Computed values

Calculations on the 193Ir Mössbauer spectrum of Ti5NiIr4 (space group P4/mmm) with r2SCAN meta-GGA yield a mean isomer shift against Ir metal of 1.32 mm/s.
With r2SCAN meta-GGA, we obtain for the 193Ir Mössbauer spectrum of CrCoIr2 (space group Pmm2) a mean isomer shift against Ir metal of 0.81 mm/s.
With r2SCAN meta-GGA, we obtain for the 193Ir Mössbauer spectrum of MgZr5Ir6 (space group Immm) a mean isomer shift against Ir metal of 1.13 mm/s.
Calculations on the 193Ir Mössbauer spectrum of YIr12B6 (space group R-3m) with r2SCAN meta-GGA yield a mean isomer shift against Ir metal of -0.33 mm/s.